DFT results

According to r2SCAN meta-GGA, Ag2HgPbS2TeSe in P1 has a V/N of 28 A^3/atom.
At the PET-OMat-S (machine-learned potential) level, Zn4SeTe3 in P3m1 shows a V/N of 28 A^3/atom.
According to MACE-MPA-0 (machine-learned potential), Er2BiTe in R-3m has a V/N of 30 A^3/atom.
According to DFT (PBEsol), Ga3InNP2As in Pmm2, #25 has a V/N of 19 A^3/atom.
At the HSE06 hybrid DFT level, Ca2CuPtN in P4/mmm shows a V/N of 18 A^3/atom.
At the vdW-DF-C09 level, IrSF in P3m1 shows a V/N of 15 A^3/atom.
According to SevenNet-l3i5 (machine-learned potential), Ti3ReNi2 in P4/mmm (remark: doubtful: it relaxed to a cell whose proportions differ from the given one's by over 8%) has a V/N of 14 A^3/atom.
According to HSE06 hybrid DFT, PtNb2 in I4/mcm, #140 (P = 6 GPa) has a V/N of 17 A^3/atom.